Al4Ti(100) surface [C2/m, #12], 3.6-Å-thick slab; r²SCAN+rVV10 (remark: doubtful: it includes the strain energy of another functional's geometry); surface energy 1.72 J/m²
Hf3Ge2(100) surface [P4/mbm, #127], 3.6-Å-thick slab; MS2 (remark: doubtful: it includes the strain energy of another functional's geometry); surface energy 2.46 J/m²
CdSiCTe(11-20) surface [R3m, #160], 7.8-Å-thick slab; PET-OMat-S (machine-learned potential); surface energy 0.38 J/m²
wurtzite HgTe(10-10) surface, 15.9-Å-thick slab; DFT (PBE) (remark: doubtful: it includes the strain energy of another functional's geometry); surface energy 0.08 J/m²
lautite (CuAsS), (100) facet, 5.6-Å-thick slab; PBE+D3 (remark: doubtful: it includes the strain energy of another functional's geometry); surface energy 0.74 J/m²
Na2Te [Fm-3m], (110) surface, 10.4 Å film; DFT-LDA (remark: doubtful: it includes the strain energy of another functional's geometry); surface energy 0.32 J/m²
YBiO2Te(100) surface [I4mm, #107], 5.8-Å-thick slab; MACE-MPA-0 (machine-learned potential); surface energy 0.81 J/m²
monoclinic ZrO2(010) surface [P2_1/c, #14], 10.5-Å-thick slab; rigid-ion Morse (force field); surface energy 3.87 J/m²; vs expt.: ZrO2 (monoclinic, P21/c): mean surface energy = 1.9 J/m² (surface enthalpy, derived from calorimetric data)
InGaAlAs3 [P3m1], (11-20) surface, 10.4 Å film; DFT-LDA (remark: doubtful: it includes the strain energy of another functional's geometry); surface energy 0.72 J/m²
SnCuAg2(010) surface [P2_1/m, #11], 6.9-Å-thick slab; PET-OMAD-S (machine-learned potential); surface energy 0.85 J/m²
B20 NiSi [P213], (001) surface, 11.2 Å film; WC (remark: doubtful: it includes the strain energy of another functional's geometry); surface energy 1.17 J/m²
Au(111) surface, 9.4-Å-thick slab; revPBE; surface energy 0.85 J/m²; vs expt.: Au (fcc, Fm-3m): mean surface energy = 1.4 J/m² (solid surface tension)
PtCoFe(11-20) surface [P3m1, #156], 5.3-Å-thick slab; DFT (PBEsol); surface energy 2.30 J/m²
Al5Ni2(100) surface [C2/m, #12], 8.9-Å-thick slab; DFT-LDA (remark: doubtful: it includes the strain energy of another functional's geometry); surface energy 1.35 J/m²
rock-salt HfN(001) surface, 11.3-Å-thick slab; DFT (r2SCAN); surface energy 1.62 J/m²
ordered Ge0.5Si0.5O2(010) surface [Cmmm, #65], 6.1-Å-thick slab; DFT (PBE) (remark: doubtful: it includes the strain energy of another functional's geometry); surface energy 0.68 J/m²